Computed values

At the GGA-PBEsol level, InMo6Si [#123] shows a stiffness matrix element C33 of 295.0 GPa, a stiffness matrix element C44 of 112.4 GPa, a Poisson's ratio (Voigt–Reuss–Hill average) of 0.382, a polycrystalline longitudinal sound velocity of 5.711 km/s, a speed of sound (shear waves, polycrystal) of 2.495 km/s and a ΘD (elastic) of 337.3 K.
According to HSE, InAlCu2O4 [#166] has a stiffness matrix element C33 of 452.2 GPa, a stiffness matrix element C44 of 24.93 GPa, a Poisson's ratio (Voigt–Reuss–Hill average) of 0.353, a polycrystalline longitudinal sound velocity of 6.151 km/s, a speed of sound (shear waves, polycrystal) of 2.935 km/s and a ΘD (elastic) of 431.4 K.